According to r²SCAN+rVV10, ZrO2:(Y,V) in the polar Pca2₁ phase, on 6.25% and 6.25% of cation sites respectively (zero stress, one Zr28Y2V2O64 special quasirandom structure (SQS)) has a mass density of 5.842 g cm⁻³ and an effective polar phonon frequency of 234 1/cm.
According to rev-vdW-DF2, solid Sn(C12H20P)2 (C12H20P has SMILES CC(C)(C)c1ccc(C(C)(C)C)[p-]1) (ordered model of a disordered molecular solid, P21/c symmetry, primitive-cell Z = 8) has a ρ of 1.333 g cm⁻³ and a unique-axis lattice constant of 19.968 Å.
According to DFT-PBEsol, rhenium atoms randomly occupying copper lattice sites in Cu (copper) in Fm-3m, #225 (concentration of 2.9 per 100 host sites) has a ρ of 9.76 g cm⁻³ and a volumetric strain with respect to the ideal crystal with an equal number of sites (error bar of at least 0.5 percentage points) of 1.3 %.
According to rev-vdW-DF2, solid Al2(C17H32N3)2(OMe)2(Me)2 (C17H32N3 has SMILES CCN(CC)C(=NC1CCCCC1)[N-]C1CCCCC1) (C2/c molecular crystal with 2 formula units in the primitive unit cell) has a ρ of 1.133 g cm⁻³, a unique-axis lattice constant of 12.631 Å and a frequency of the lowest optical mode at the Γ point of 3 1/cm.
At the r²SCAN+rVV10 level, tetragonal HfO2:Mg,Nb (P42/nmc, 3.12% Mg and 6.25% Nb relative to all cations) (zero stress, one Hf29Nb2MgO64 special quasirandom structure (SQS)) shows a mass density of 10.097 g cm⁻³.
At the DFT-PBEsol level, randomly placed Ru atoms on Ni sites in NiSi in Pnma (3.1 per 100 lattice sites, or 6% of the Ni sites) shows a ρ of 6.20 g cm⁻³ and a volumetric strain with respect to the ideal crystal with an equal number of sites (error bar of at least 0.5 percentage points) of 1.2 %.
According to DFT-PBEsol, titanium atoms randomly occupying scandium lattice sites in Al3Sc (scandium trialuminide) in Pm-3m, #221 (defect-to-lattice-site ratio 12.0:100, corresponding to 48% of the scandium positions) has a ρ of 3.27 g cm⁻³ and a volumetric strain with respect to the ideal crystal with an equal number of sites (error bar of at least 0.5 percentage points) of -4.7 %.
According to rev-vdW-DF2, solid Cd2(C7H14NS2)4 (C7H14NS2 has SMILES CC(C)N(C(=S)[S-])C(C)C) (P21/c molecular crystal with 2 formula units in the primitive unit cell) has a ρ of 1.552 g cm⁻³, a unique-axis lattice constant of 11.078 Å and a frequency of the lowest optical mode at the Γ point of 20 1/cm.
At the r²SCAN+rVV10 level, t-ZrO2:Y (P42/nmc) with 12.5% Y on the cation sublattice and 3.12% charge-compensating V_O on the O sublattice (epitaxially strained to the (001) plane of the polar phase at -2% biaxial strain, in its own lowest-energy orientation, single Zr28Y4O62 SQS) shows a mass density of 6.038 g cm⁻³ and an effective polar phonon frequency of 257 1/cm.
According to rev-vdW-DF2, solid C7H21B3ClN5 (SMILES CN(C)B1N(C)B(Cl)N(C)B(N(C)C)N1C) (P21/c molecular crystal with 4 formula units in the primitive unit cell) has a ρ of 1.270 g cm⁻³ and a unique-axis lattice constant of 10.244 Å.
According to r²SCAN+rVV10, ZrO2:(Si,Ce) in the polar Pca2₁ phase, on 3.12% and 3.12% of cation sites respectively (zero stress, one Zr30SiCeO64 special quasirandom structure (SQS)) has a mass density of 5.996 g cm⁻³ and an effective polar phonon frequency of 284 1/cm.
According to DFT-PBEsol, randomly placed Ta atoms on Al sites in CuAl2 in I4/mcm (11.9 per 100 lattice sites, or 18% of the Al sites) has a ρ of 6.58 g cm⁻³ and a volumetric strain with respect to the ideal crystal with an equal number of sites (error bar of at least 0.5 percentage points) of 0.2 %.
According to rev-vdW-DF2, solid Mn(C5H5)(C3F4)(CO)2 (C3F4 has SMILES FC(F)=C=C(F)F) (molecular crystal, space group P-1, 2 formula units per primitive cell) has a ρ of 1.947 g cm⁻³ and a frequency of the lowest optical mode at the Γ point of 31 1/cm.
According to rev-vdW-DF2, solid Ti(C8H14NO2)2(OtBu)2 (C8H14NO2 has SMILES CC1(C)COC(C(C)(C)[O-])=N1) (hypothetical molecular crystal built by substitution in the Zr analogue's structure, P21/c, 4 f.u. in the primitive cell, crystallographic disorder replaced by an ordered arrangement) has a ρ of 1.199 g cm⁻³ and a unique-axis lattice constant of 18.633 Å.